Simulation summary

Compound & Space group & System & Functional & Remark & Result & measured \\
\hline
Zn4P2S & P4/mmm & - & r²SCAN & doubtful & electronic density of states near the Fermi level (within about 0.2 eV) 0.255 states/eV per atom & - \\
monoclinic intermetallic PdCu5Sn2 & Pm & uniaxially strained by -0.5% along [100] & LAK & - & electronic density of states near the Fermi level (within about 0.2 eV) 0.289 states/eV per atom & - \\
rocksalt tungsten carbide & - & - & r2SCAN+SOC & - & bulk modulus K 382 GPa & WC (P-6m2): bulk modulus = 383 GPa (ceramic, hot-pressed, 2.8 wt% W2C, about 1% porosity) \\
orthorhombic titanium niobium silicide (TiNbSi2) & Immm & uniaxially strained by -2.4% along [010] & GGA-PBEsol & - & electronic density of states near the Fermi level (within about 0.2 eV) 0.538 states/eV per atom; ⟨v_F⟩ 5.147 10⁵ m/s; elastic strain energy 4.047 meV per atom; longitudinal stress in uniaxial tension (+) or compression (−) -3.299 GPa & - \\
xifengite (Fe5Si3) & - & - & GGA-PBE & - & cell length a 6.700 Å; lattice parameter c 4.678 Å; calculated density 6.639 g/cm^3; mean nearest-neighbour distance 2.317 Å & a = 6.75, c = 4.72 Å (D8_8 type), density = 6.55 g/cm³ (hexagonal) \\
L12 MgAg3 & - & - & CHGNet 0.3.0 (machine-learned potential) & - & wavenumber of the lowest-lying optical phonon at the Brillouin zone centre (negative if imaginary) 72.61 1/cm & - \\
tetragonal Zn2SiO4 (zinc silicate) & I4/mmm & - & GGA-PBE & doubtful & lattice parameter c 10.74 Å & - \\
rhombohedral In1 Sb1 Se2 Te1 & R3m & - & HSE06@PBE & doubtful: the step to a band edge, which was taken from another method's bands, may not hold here & calculated bandgap energy 0.3 eV & - \\
Ba2MnHgS4 & P4/mmm & - & r²SCAN & - & electronic density of states near the Fermi level (within about 0.2 eV) 0.211 states/eV per atom; spin polarization near the Fermi level -70.30 %; largest local magnetic moment (spin contribution) 3.936 μ_B & - \\
trigonal Al3 As1 P2 & P3m1 & - & GGA-PBEsol & - & atomic volume 21 Å³/atom & - \\
monoclinic indium gallium yttrium nitride (In2GaYN4) & Pm & under 6 GPa & HSE06@PBE & - & calculated minimum direct band gap 1.828 eV & - \\
rhombohedral Br3 Cs2 I3 Sn1 & R3m & - & GGA-PBEsol & - & atomic volume 40 Å³/atom & - \\
rhombohedral Li1 Na1 Nb1 O6 Ta1 & R3 & biaxial ε_∥ = -1.6%, (0001) plane & GGA-PBE & - & calculated bandgap energy 3.3 eV & - \\
trigonal intermetallic WRu2 & P-3m1 & with the lattice vectors of WMo2 & GGA-PBE & - & wavenumber of the lowest-lying optical phonon at the Brillouin zone centre (negative if imaginary) -74.31 1/cm & - \\
monoclinic Ge5 Se4 Te1 & C2/m & under 1 GPa & GGA-PBEsol & - & atomic volume 22 Å³/atom & - \\
rhombohedral Hg1 Mg1 Se1 Te1 & R3m & uniaxially strained by -1.5% along [1-100] & GW (G0W0 from PBEsol) & - & calculated minimum direct band gap 0.772 eV & - \\